a free-standing (001) film of 6 cation layers cut from polar orthorhombic (Pca21) ZrO2, polar axis c, with 1 × (O added as a peroxide) on each face per 27 Å² cell, faces named by its polarization as cut
functional: r²SCAN+rVV10
remark: not checked against measurements; the film left that phase as it relaxed, and what it became depends on the search
percent change in the distance between cation planes 1 and 2 with respect to the bulk (counting from the positively polarized surface): 4.1 %
percent change in the distance between cation planes 2 and 3 with respect to the bulk (counting from the positively polarized surface): 4.4 %
percent change in the distance between cation planes 3 and 4 with respect to the bulk (counting from the positively polarized surface): 4.3 %
percent change in the distance between cation planes 4 and 5 with respect to the bulk (counting from the positively polarized surface): 4.5 %
percent change in the distance between cation planes 5 and 6 with respect to the bulk (counting from the positively polarized surface): 4.0 %

free-standing (111) slab of monoclinic (P21/c) Hf0.5Zr0.5O2 with 6 cation layers, layered order with Hf and Zr each on every other plane, no surface passivation
functional: r²SCAN+rVV10
remark: this method missed its lab check
percent change in the distance between cation planes 1 and 2 with respect to the bulk (counting inward from each surface and averaging the two): -0.2 %
percent change in the distance between cation planes 2 and 3 with respect to the bulk (counting inward from each surface and averaging the two): 0.2 %
percent change in the distance between cation planes 3 and 4 with respect to the bulk (counting inward from each surface and averaging the two): 0.2 %

Pmn21-HfO2 (polar orthorhombic) as a freestanding (110) slab 4 cation layers thick, indices in the a, b, c = 3.4, 5.1, 3.8 Å setting, adsorbate-free
functional: r²SCAN+rVV10
remark: this method missed its lab check
percent change in the distance between cation planes 1 and 2 with respect to the bulk (counting inward from each surface and averaging the two): -1.2 %
percent change in the distance between cation planes 2 and 3 with respect to the bulk (counting inward from each surface and averaging the two): 0.3 %